Computed values

Crystal	Space group	System	Functional	Remark	Result
Zr3Al	Pm-3m	C_i–V_Al center	PBEsol	not checked against measurements; probably only metastable against splitting into two defects	formation energy relative to that of C's most stable site (extreme Zr-rich limit, where a native defect costs no energy) 2.22 eV; formation energy relative to that of C's most stable site (extreme Al-rich limit, where a native defect costs no energy) 3.52 eV; formation energy relative to that of C's most stable site (chemical potentials midway between their two extremes) 2.87 eV
Si(100)-(2×1):Br (one Br on each dimer atom) with 6.8 Br per nm² replaced by F	-	removal of one surface atom as SiF2(g), 1.18 nm² cell	RPBE//r²SCAN+rVV10	not checked against measurements; an upper bound	removal energy (at the easiest site found, with any ligands taken from the surface) 3.71 eV
2H-MoTe2 (space group P63/mmc) with Br replacing 2.08% of the Te atoms (5.4×10²⁰ cm⁻³)	-	bulk layered crystal, periodic array of neutral dopants, at the undoped r2SCAN+rVV10 lattice, site symmetry m, no spin-orbit coupling	TASK on r²SCAN+rVV10 geometries	not checked against measurements; another form is close in energy, and other methods may prefer it; one dopant per cell can't show mixed charge states	number of free carriers per dopant in the host's bands 0.00
baddeleyite (ZrO2)	-	C_O–Ta_Zr center, charge 0, spin 1/2, on the O site with 4 Zr at a mean 2.21 Å, about C1 symmetry, nucleus: Zr with 6 O at 2.04 to 2.29 Å and 1 C at 2.35 Å, 2.35 Å from the atom with the most spin	HSE06	hardly checked against measurements for such a metal; this charge is never the stable one; the isotropic part is numerically unsure by about 3 MHz; the isotropic part lacks core polarization	isotropic ⁹¹Zr hyperfine coupling a -60.6 MHz
adsorbate-free Rh(111)	-	band of the antisymmetric C-H stretch of CH3 bonded to C (the 3rd highest in wavenumber of 3 such; one mode per cell) at the reacting site after the step ZnEt2 → ZnEt* + Et*, 1.0 nm² cell	rev-vdW-DF2	the product may have lower forms	mean length of the stretching bonds 1.108 Å
zinc-blende GaAs	F-43m	Si on As's site next to a vacancy of Ga, charge -1, spin 1/2, about Cs symmetry, nucleus: Ga with 4 As at 2.45 to 2.48 Å, 6.04 Å from the atom with the most spin, mean of 2 alike	HSE06	this charge is never the stable one; the isotropic part lacks core polarization	isotropic ⁶⁹Ga hyperfine coupling a 63.4 MHz; axial ⁶⁹Ga hyperfine coupling b (A∥ = a + 2b) 4.49 MHz
CH3CH2OH* → CH2CH2OH* + H* on acac-precovered Mo(110) (2.3 acac/nm²)	-	1.75 nm² cell, acac: acetylacetonate	RPBE//rev-vdW-DF2	not checked against measurements; the layer has a lower arrangement that the search missed	reaction energy (each species adsorbed separately) 0.36 eV
amorphous In-Ga oxide (In:Ga = 2:1)	-	In atom (with a share of the trapped electrons; neighbours O at 2.07, 2.19, 2.39, 2.43 and 2.49 Å; nearest metal Ga at 2.71 Å; 2.65 Å from the defect) at interstitial H (charge -1; as a hydroxyl; nearest metals Ga at 2.3 Å, Ga at 2.4 Å, In at 2.6 Å, In at 2.8 Å and Ga at 3.0 Å)	LAK on r²SCAN geometries	such values missed their lab check, which had only other elements; a learned potential made the glass; it may ionize in a larger cell; metals trap two of the electrons, and in HSE06 such forms are almost never as stable as charge +1; includes a lasting rearrangement of the glass	quadrupole coupling C_Q of ¹¹⁵In -417 MHz; field-gradient asymmetry η 0.77
8-formula-unit CaTiO3 perovskite supercell with 2 Sr substituted for Ca and 2 Hf for Ti	-	one quasi-random cell, stress-free, space group Cc, pseudocubic axes a ≤ b ≤ c	PBEsol on r²SCAN+rVV10 geometries	not checked against measurements	mean Born effective charge of Ti along a 6.34 e; mean Born effective charge of Ti along b 6.34 e; mean Born effective charge of Ti along c 5.65 e; mean Born effective charge of Hf along a 6.30 e; mean Born effective charge of Hf along b 6.30 e; mean Born effective charge of Hf along c 5.64 e
reactant complex for gas-phase oxidative addition of CH3CH2I to Pt(CH3)2(CO) to give Pt(C2H5)(CH3)2I(CO)	-	singlet	PBE0-D3(BJ)//ωB97X-D3(BJ)	not checked against measurements	enthalpy at 298 K relative to the separated reactants -79.7 kJ/mol
a-SiO2/a-InGaZnO4 stack (model 2)	-	Si atom (bonded to 4 O at 1.58 to 1.78 Å; 2.8 Å from the defect's centre; 5.4 Å into the amorphous SiO2 from the interface) at an O vacancy (charge +2; 5.7 Å into the amorphous SiO2 from the interface) in a stack	HSE06	one small model of the interface; atoms move off their sites	intrinsic-atomic-orbital (IAO) charge of Si (ground state) 1.86 e
acid–base equilibrium [Pd(C2H7NO)(H2O)2]²⁺ ⇌ H⁺ + [Pd(C2H6NO)(H2O)2]⁺ in aqueous medium	-	ligand, in any protonation state: ethanolamine	ωB97M-V/SMD//B3LYP-D4 with 12 explicit outer waters plus a DLPNO-CCSD(T) correction found without them	the same calculation in ωB97M-V/SMD missed its lab check; the method's mean absolute error on like measurements is 1.9 log units	pKa at 25 °C -0.6
hydroxylated α-Al2O3(0001), with 15.3 bridging OH per nm²	-	band of the bend of CH bonded to two C and Ru (mixed with the C-C stretch of CH bonded to two C and Ru; the 2nd highest in wavenumber of 5 such; 2 modes per cell) at the reacting site after the step O-H* + RuCp2 → O-Ru(C5H5)* + CpH, 1.4 nm² cell	PBEsol	not checked against measurements; the product may have lower forms	infrared intensity (per cell, field normal to the surface) 1.8 km/mol
reaction Ru(cymene)(chd)* → Ru(chd)* + cymene* on Ru(10-15) precovered with 11.8 H per nm²	-	1.69 nm² cell, chd: 1,3-cyclohexadiene, cymene: p-cymene	harmonic transition-state theory on rev-vdW-DF2	this method missed its lab check on clean surfaces' barriers; the barrier may be far too high, as the path may not begin at the reactant's lowest pose; the barrier may be far too high, as the top wasn't joined to the reactant; no saddle, as the path falls straight to the products; may be too fast, as any rise to the separated fragments isn't counted	log10 of the reaction probability per collision from the gas (300 °C, if the layer doesn't block it) 0.0
O vacancy near the (0001)-oriented 4H-SiC/Al2O3 interface	-	5.4 Å into the amorphous Al2O3 from interface 1, the Si face, (0001), of 4H-SiC against Al2O3, total charge +1, reaction: H in the O vacancy → the vacancy + H on a nearby anion	HISS	one path at one site in one model; the products have a lower arrangement; not checked against measurements	reverse barrier 1.50 eV; reaction energy (final less initial state) 1.04 eV
β-Ga2O3	C2/m	Te_O center, charge +1, spin 1/2, on the O site with 3 Ga at a mean 1.91 Å, about Cs symmetry, nucleus: Ga with 3 O at 1.82 to 1.83 Å and 1 Te at 2.51 Å, 2.51 Å from the atom with the most spin	HSE06	this charge is never the stable one	quadrupole coupling eQVzz/h of ⁶⁹Ga 49.1 MHz; field-gradient asymmetry η 0.16; net spin on the atom (in its Voronoi cell) 0.003 electrons; net s spin on the atom (in its PAW sphere) -0.002 electrons; net p spin on the atom (in its PAW sphere) -0.002 electrons; net d spin on the atom (in its PAW sphere) 0.001 electrons
Ir	Fm-3m	C atom adsorption on the (111) surface, unreconstructed, with the B step (close-packed, with a triangular microfacet), on the vicinal (332) surface with terraces 12.5 Å wide, one C per 8.1 Å of step, with C in the terrace's middle, in an fcc hollow, bonded to 3 Ir of the terrace	PBEsol	-	height above the unrelaxed terrace 1.08 Å; shortest C-Ir distance 1.94 Å
a-GaZnO (Ga:Zn = 2:1)	-	Ga atom (bonded to 4 O; 2.82 Å from the defect) at an O vacancy holding two H (charge 0; as two H on metals; the missing O was bonded to 3 Ga; nearest metals Ga at 1.8 Å, Ga at 2.1 Å, Ga at 2.2 Å, Zn at 3.4 Å and Ga at 3.5 Å)	r²SCAN	not checked against measurements; a learned potential made the glass; with the core hole its sign may differ	initial-state Ga 1s binding-energy shift (relative to its element's mean in the defect-free film) 0.44 eV; initial-state Ga 1s binding-energy shift (relative to the same atom without the defect) 0.11 eV
gas-phase silylation reaction Ti(CH3CH(CH3)O)4 + SiH4 → Ti(CH3CH(CH3)O)3(SiH3) + CH3CH(CH3)OH	-	-	PBE0-D3(BJ)//ωB97X-D3(BJ)	not checked against measurements	reaction enthalpy at 298 K 128.0 kJ/mol
H_i near the a-SiO2/1L-MoS2 interface	-	0.4 Å into the monolayer MoS2 from interface 1, bonded to 1 O at charge +1, bonded to 1 H at charge -1	r²SCAN+rVV10	one site in one model; a metastable level in HSE06; the defect moves or rebonds away from this site; its depth differs with its charge; the same calculation in HSE06 missed its lab check	transition level above valence band of monolayer MoS2 (0/-1) 1.04 eV
bare CoSi2(111), ending in a Si-Co-Si trilayer	-	ordered monolayer of the carboxylic acid C9H18O2 (R-COOH → RCOO* + ½ H2, R = octyl), 3.28 molecules per nm², 2 per cell	optB88-vdW on rev-vdW-DF2 geometries	not checked against measurements; noisy by about 0.05 eV	work function of the uncoated surface 5.32 eV
zircon (ZrSiO4)	-	V_Zr center, charge -1, spin 1/2, about C1 symmetry, nucleus: Si with 4 O at 1.58 to 1.66 Å, 3.25 Å from the atom with the most spin	PBEsol on HSE06 geometries	this charge is never the stable one; the state is in doubt; the isotropic part lacks core polarization	isotropic ²⁹Si hyperfine coupling a 3.50 MHz; axial ²⁹Si hyperfine coupling b (A∥ = a + 2b) -0.24 MHz
hydroxylated anatase TiO2(001) surface (4.7 terminal OH/nm²)	-	F atom (bonded to Xe, and to Ti of the surface) of intact adsorbed XeF2, coverage 0.78 per nm²	r²SCAN+rVV10	the real surface's full reconstruction is left out; at best metastable, as a reacted form is lower	bond length F-Xe 2.02 Å; bond length F-Ti (to the surface) 2.48 Å; height above the adsorbate-free surface's top heavy atom 0.7 Å
InGaZnO4	P2/m	Al on Zn's site next to a vacancy of In, with its cations ordered, on the In site with 6 O neighbours at a mean 2.19 Å, net spin 1 μB at charge -1 and 0 μB at charge -2	HISS	this method missed its lab check	transition level above valence band (-1/-2) 1.87 eV; transition level below conduction band (-1/-2) 2.17 eV